compound; symmetry; case; functional; length of the most stretched Sr–F bond at 17.5% shear strain [Å]; length of the most stretched Sr–F bond at 21% shear strain [Å]
strontium fluoride; Fm-3m, No. 225; fluorite, sheared on the (111) plane in the [11-2] direction, all other stresses relaxed to zero; DFT (r2SCAN); 2.627; 2.659